Computed values

With ωB97M-V with measured sublimation enthalpies, we obtain for the reaction Mo(PhEt)2(g) + 16 H2O2(g) → Mo(s) + 16 CO2(g) + 26 H2(g) (PhEt: ethylbenzene) (remark: this method missed its lab check) a reaction enthalpy at 298 K of -43.90 eV. With CCSD(T) with measured sublimation enthalpies, we obtain for the reaction AlH3(N(CH3)3)(g) + 1/2 [RhCl(CO)2]2(g) → Rh(s) + AlCl(g) + N(CH3)3(g) + 2 CO(g) + 3/2 H2(g) a reaction enthalpy at 298 K of 1.42 eV. Calculations on the reaction Ru(CH3)Cp(CO)2(g) + 2 H2(g) → Ru(s) + 3 C2H4(g) + 2 CO(g) with ωB97M-V with measured sublimation enthalpies (remark: this method missed its lab check) yield a reaction enthalpy at 298 K of 0.93 eV. Calculations on the reaction Ir(C2H4)2Cp(g) + 6 chd(g) → Ir(s) + 7 C6H6(g) + 7/2 H2(g) + 3 CH4(g) (chd: 1,3-cyclohexadiene) with CCSD(T) with measured sublimation enthalpies yield a reaction enthalpy at 298 K of -4.98 eV.